First-principles data

Be(PF₆)F in No. 148; r2SCAN+rVV10; net spin moment: 0.00 μB/atom
MnRhO2(SeO3) in Pna21; r2SCAN+U+rVV10; net spin moment: 0.00 μB/atom
Fe3SnSi in R-3m; r2SCAN; net spin moment: 1.31 μB/atom
Ti7Ge in Pmmn; r2SCAN (remark: the magnetic order is undecided); net spin moment: 0.00 μB/atom